DFT results

Task: estimate the r²SCAN result for RuRh$_2$Pd$_2$ [P$\bar{3}$m1].
Answer: mean Bader basin volume (Ru) 13.2 Å³, mean Bader basin volume (Rh) 14.0 Å³ and mean Bader basin volume (Pd) 14.8 Å³

Task: estimate the HSE06 result for Ra$_2$UO$_3$N [Immm].
Answer: theoretical least direct gap 3.18 eV

Q: What does r²SCAN give for Y4InC2Bi [P-6m2]?
A: The states at Fermi level with spin-orbit coupling is 0.26 per eV per atom.

Task: estimate the r²SCAN result for Mg$_3$FeAl$_9$Si$_5$ [P$\bar{6}$2m].
Answer: nearest neighbours (Fe–Al) 2.39 Å, nearest neighbours (Al–Si) 2.52 Å and nearest neighbours (Mg–Si) 2.75 Å

Q: What does r²SCAN give for Y$_5$PdSe$_4$ [C2/m]?
A: The plasma frequency is 2.48 eV, the rms Fermi velocity is 3.30 ×10⁵ m/s, the resistivity times mean free path is 30.1 ×10⁻¹⁶ Ω m², the lowest plasma frequency is 1.74 eV, the highest plasma frequency is 2.82 eV and the resistivity times mean free path along best axis is 23.9 ×10⁻¹⁶ Ω m².

Task: estimate the r²SCAN result for La6RuRh2Pt [R3].
Answer: unscreened plasma energy of free electrons 2.38 eV, least unscreened plasma energy over polarisations 2.26 eV, lowest plasmon 10.17 eV, sunlight absorbed by an opaque piece 46 %, daylight through a 10 nm film 25 % and width of hyperbolic range 0.00 eV

Q: What does HSE06 give for TiICl$_2$ [P$\bar{1}$]?
A: The theoretical band gap is 2.4 eV.

Q: What does r²SCAN give for Y$_4$SiPS$_2$ [P2/m]?
A: The volume is 23 Å³ per atom.

Q: What does r²SCAN give for Zr$_2$TiNi$_3$PdAs$_4$ [Pm]?
A: The elastic constant (C46) is 2.8 GPa.

Task: estimate the r²SCAN result for the 193Ir Mössbauer spectrum of NiIrGe2 [Pmn21].
Answer: isomer shift against Ir metal (Ir) -0.18 mm/s

Task: estimate the r²SCAN result for Al(SeO$_4$)F [C2/c].
Answer: energy of formation -1.9 eV per atom

Q: What does r²SCAN+rVV10 give for Tl$_3$Np$_3$GeS$_8$ [R$\bar{3}$m]?
A: The energy of formation is -1.2 eV per atom.

Q: What does r²SCAN+rVV10 give for Gd$_2$H$_2$IBr$_3$ [P3m1]?
A: The electrons per atom (filled shells, Gd 5d) is 1.9, the electrons per atom (filled shells, Gd 4f) is 7.1, the band centre from the valence band top (filled shells, Gd 4f) is -4.09 eV, the electrons per atom (filled shells, H 1s) is 1.2, the band centre from the valence band top (filled shells, H 1s) is -2.40 eV and the electrons per atom (filled shells, I 5p) is 5.2.

Q: What does r²SCAN give for lithium magnesium nitride [Pnma]?
A: The electrons per atom (filled shells, N 2p) is 5.0 and the band centre from the valence band top (filled shells, N 2p) is -1.42 eV.

Q: What does r²SCAN give for Ba3LaPu2O9 [C2/m]?
A: The net moment is 0.0 μB per atom.

Q: What does r²SCAN give for TaMo$_2$B$_2$ [P4/mbm]?
A: The states at Fermi level with spin-orbit coupling is 0.44 per eV per atom.

Task: estimate the r²SCAN+rVV10 result for Ca2P2S6 [R-3].
Answer: electron mass (in the ab plane) 0.63 m_e and electron mass (along c) 32 m_e

Task: estimate the r²SCAN+rVV10 result for LiScGeS$_3$ [P2$_1$/m].
Answer: volume 20 Å³ per atom

Q: What does r²SCAN+rVV10 give for SnTc2F8 [C2/m]?
A: The sizes of spin moments (with spin-orbit coupling, Tc) is 0.93 μB.

Task: estimate the r²SCAN result for LuFe$_5$P$_3$ [Pnma].
Answer: largest spin moment within a sphere 2.88 μB, mean spin splitting in the top 1 eV of filled states 0.023 eV, mean spin splitting in the bottom 1 eV of empty states 0.015 eV, largest spin polarisation of a current 9 % and best other order less best altermagnet 11 meV per magnetic atom

Q: What does r²SCAN give for LiGeF$_5$ [C2/c]?
A: The mean Bader basin volume (Li) is 3.2 Å³, the mean Bader basin volume (Ge) is 5.5 Å³ and the mean Bader basin volume (F) is 15.4 Å³.

Task: estimate the r²SCAN result for K$_3$CaIr$_2$O$_9$ [P6$_3$/mmc].
Answer: nearest neighbours (Ir–O) 1.84 Å, nearest neighbours (Ca–O) 2.27 Å and nearest neighbours (K–O) 2.87 Å

Q: What does r²SCAN give for Sr$_3$CuNb$_2$O$_9$ [C2/m]?
A: The elastic constant (C46) is -1.8 GPa.

Task: estimate the r²SCAN result for La$_2$MgAg$_3$Zn$_4$ [P$\bar{4}$m2].
Answer: mean Bader charge (La) 1.51 e, mean Bader charge (Mg) 1.42 e, mean Bader charge (Ag) -0.90 e and mean Bader charge (Zn) -0.43 e